First-principles data

When CrFe2B3 in Amm2 is calculated with MACE-MPA-0 (machine-learned potential), the ΔH_f is -0.40 eV per atom.
We ran DFT (PBEsol) on ordered NiGe0.5Si0.5 in P21/m and found that its ΔH_f is -0.43 eV per atom.
We ran DFT-LDA on Ba2SnTiO6 in Fm-3m (remark: doubtful: it includes the strain energy of another functional's geometry) and found that its ΔH_f is -3.01 eV per atom.
When ordered GeS0.25Se0.5Te0.25 in C2/m is calculated with DFT (PBEsol), the ΔH_f is -0.20 eV per atom.
When cubic hafnium(IV) oxide in Fm-3m is calculated with DFT (PBEsol), the ΔH_f is -3.60 eV per atom. Measurements on HfO2 (phase not stated) find a formation enthalpy of -266 kcal/mol, or -3.84 eV/atom (298 K).
When Sc2CoIrO6 in C2/m is calculated with DFT (PBE), the ΔH_f is -2.00 eV per atom.
When ordered GaP0.4As0.4Sb0.2 in R3m is calculated with revPBE (remark: doubtful: it includes the strain energy of another functional's geometry), the ΔH_f is -0.28 eV per atom.
We ran r2SCAN meta-GGA on TiWCo3Al3 in R-3m and found that its ΔH_f is -0.17 eV per atom.